2H-NbSe2 in P63/mmc (+3% biaxial strain in the (0001) plane) was studied in rVV10, where its lowest optical phonon at the zone centre (negative if imaginary) equals 15.41 cm⁻¹.
hexagonal BaAu2 in #191 was studied in r2SCAN, where its lowest optical phonon at the zone centre (negative if imaginary) equals 43.54 cm⁻¹.
monoclinic Mg2ZnHg3Se3Te3 in #8 was studied in r2SCAN, where its lowest optical phonon at the zone centre (negative if imaginary) equals 26.37 cm⁻¹.
orthorhombic Ti6Mn3TlIn2 in #65 was studied in r2SCAN, where its lowest optical phonon at the zone centre (negative if imaginary) equals 78.83 cm⁻¹.